amorphous InGaZnO4 quenched at 3 K/ps, Ga atom (bonded to 5 O; 3.50 Å from the defect) at an O vacancy holding one H (charge +1; as H on metal; the missing O was bonded to 1 Ga and 3 Zn; nearest metals Ga at 1.8 Å, Zn at 1.9 Å, Zn at 2.9 Å, Zn at 3.1 Å and Ga at 3.3 Å) by DFT (r2SCAN) (remark: not checked against measurements; a learned potential made the glass; includes a lasting rearrangement of the glass; without the cell's charged background, about 0.2 eV higher per unit of positive charge; with the core hole its sign may differ) → initial-state Ga 1s core-level binding energy shift relative to the Ga average in the defect-free film 0.03 eV, Ga 1s binding energy shift in the initial-state approximation, relative to the same atom without the defect 0.02 eV
[Ni(C2H6O7P2)(H2O)4] in water, octahedral, triplet, ligand bound by 2 phosphoryl O, protonated at alcohol O and phosphoryl O ×2; ligand, in any protonation state: 1-hydroxyethane-1,1-diphosphonate by ωB97M-V/SMD//B3LYP-D4 with no outer waters → q_IAO(Ni) 1.39 e, intrinsic atomic orbital charge on the 1-hydroxyethane-1,1-diphosphonate ligand -1.60 e, average net charge per water ligand from IAO population analysis 0.05 e, IAO partial charge of the most positively charged hydrogen atom 0.435 e, spin population ρs(Ni) 1.78
bare TiN(100), reaction [C4H9O3P]H* + RuO4 → [C4H9O3P]ORuO2(OH)* at a full inhibitor layer of butylphosphonic acid (bound by BuPO3H2 → PC4H10O3* + ½ H2; 5.6 per nm²), 1.78 nm² cell by r2SCAN+rVV10 (remark: not checked against measurements; its electronic state is in doubt) → final-state energy with products adsorbed, relative to reactants at infinite separation -1.60 eV
amorphous In-Ga oxide (In:Ga = 1:5), Ga atom (neighbours O at 1.80, 1.83, 1.85 and 1.86 Å; nearest metal Ga at 2.80 Å; 2.16 Å from the defect) at an O vacancy (charge +2; the missing O was bonded to 4 Ga; nearest metals Ga at 2.2 Å, Ga at 2.2 Å, Ga at 2.5 Å, Ga at 2.7 Å and Ga at 3.5 Å) by DFT (r2SCAN) (remark: not checked against measurements; a learned potential made the glass; without the cell's charged background, about 0.2 eV higher per unit of positive charge; with the core hole its sign may differ) → initial-state Ga 1s core-level binding energy shift relative to the Ga average in the defect-free film 0.04 eV, Ga 1s binding energy shift in the initial-state approximation, relative to the same atom without the defect 0.54 eV
Hf2Co [Fd-3m], r2SCAN structure by hybrid DFT (HSE06) → Fermi velocity averaged over the Fermi surface 2.54 ×10⁵ m/s
Zr at the (10-12)[1-210] symmetric tilt grain boundary in hcp Ru, one solute atom per 0.69 nm² by RPBE (remark: the same calculation in r2SCAN missed its lab check) → ΔE_seg for the most stable segregation site, bulk Ru substitutional reference (negative = attractive) -0.94 eV
dimerized Si(100) (2×1) fully covered by OH/H pairs, one per dimer, with the OH groups in line along one side of the row, N atom (bonded to 3 Si of the surface) of reacted NF3 (split into N (on Si) and 3 × F (on Si)), adsorbed at a surface density of 0.85 × 10¹⁴ per cm² by PBEsol ΔSCF on r2SCAN+rVV10 geometries (remark: not checked against measurements; other products may be lower) → ΔBE(N 1s) vs. gas-phase NF3 (reference N bonded to 3 F) -12.53 eV
amorphous HfO2 surface bearing 6.7 OH groups per nm², reaction O-[C3H9Si]* + Hf(NMe2)4 → O-Hf(NMe2)3* + [C3H9Si]NMe2 (Hf(NMe2)4 = tetrakis(dimethylamido)hafnium) at a full inhibitor layer of chlorotrimethylsilane (bound by SiMe3Cl + H* → SiC3H9* + HCl; 2.5 per nm²), less one molecule per cell,, surface cell area 1.19 nm², p = 10 Pa by transition-state theory on rev-vdW-DF2//r2SCAN+rVV10 (remark: not checked against measurements; from a constrained structure, not a true saddle; one patch of a glass that a learned potential made; other bonds change too; with estimated vibrations) → log₁₀ of the net reaction rate per surface site (s⁻¹) at 150 °C, side reactions ignored -10.2, log₁₀ of the net reaction rate per surface site (s⁻¹) at 250 °C, side reactions ignored -9.7, log₁₀ of the net reaction rate per surface site (s⁻¹) at 350 °C, side reactions ignored -9.4